Cr$_{7}$MoN$_{8}$ (#8) was studied in PW91 (remark: doubtful: it includes the strain energy of another functional's geometry), where its E$_{f}$ equals -0.52 eV per atom.
ordered Sc$_{0.5}$In$_{0.5}$N (#166) was studied in GGA-PBEsol (remark: doubtful: it includes the strain energy of another functional's geometry), where its E$_{f}$ equals -0.95 eV per atom.
Within GGA-PBE, WTeO$_{6}$ (#123) (remark: doubtful: it includes the strain energy of another functional's geometry) is found to have an E$_{f}$ of -1.37 eV per atom.
zinc-blende CdTe (F-43m) was studied in PBE+D3(BJ), where its E$_{f}$ equals -0.30 eV per atom. In experiments on it, the formation enthalpy is -22.1 kcal/mol (zincblende).
AuGaSSe (#24) was studied in SevenNet-0 (machine-learned potential) (remark: doubtful: it relaxed to a cell whose proportions differ from the given one's by over 8%), where its E$_{f}$ equals -0.35 eV per atom.
K$_{2}$Ni$_{3}$SiAs$_{4}$ (#21) was studied in GGA-PBE, where its E$_{f}$ equals -0.32 eV per atom.
InAlBN$_{3}$ (#156) was studied in MACE-MPA-0 (machine-learned potential), where its E$_{f}$ equals -0.37 eV per atom.
Ga$_{2}$NP (#160) was studied in LAK (remark: doubtful: it includes the strain energy of another functional's geometry), where its E$_{f}$ equals -0.33 eV per atom.